DFT results

* WAg3 in Pm-3m, No. 221: SevenNet-0 (machine-learned potential) (remark: without LO-TO splitting) ω_max(Γ) 168 cm⁻¹
* SrMn2O8 in P-3m1, No. 164: HLE17 calculated smallest direct gap 1.739 eV
* Li4Zn3 in R-3m, No. 166, C2/m before relaxation: PET-OMAD-S (machine-learned potential) enthalpy of formation -0.16 eV/atom
* MgLa2Cu3Al4 in P-4m2, -1.2% biaxial strain in the (100) plane: HSE06 calculated band gap 0.00 eV